| crystal | symmetry | theory | V/N [Å³/atom] |
|---|---|---|---|
| ordered InSe0.5S0.5 | #160 | BLYP+D3(BJ) | 28.1 |